First-principles data

[DFT-HSE06] beta-Ga2O3 [C2/m], vanadium (V, which isn't a vacancy) on Ga's site, charge +1, spin 1/2, on the Ga site with 6 O at a mean 2.00 Å, about Cs symmetry, nucleus: Ga with 4 O at 1.83 to 1.88 Å, 3.47 Å from the atom with the most spin, mean of 2 alike: quadrupole coupling eQVzz/h of ⁶⁹Ga = 17.9 MHz, field-gradient asymmetry η = 0.46, net spin on the atom (in its Voronoi cell) = 0.000 electrons
[DD-PBE0 on HSE06 geometries] wurtzite gallium mononitride, Ca_Ga–Ca_Ga complex, charge -1, spin 1/2, about Cs symmetry, nucleus: Ga with 4 N at 1.94 to 1.95 Å, 4.49 Å from the atom with the most spin, mean of 2 alike: quadrupole coupling eQVzz/h of ⁶⁹Ga = -3.08 MHz, net spin on the atom (in its Voronoi cell) = 0.000 electrons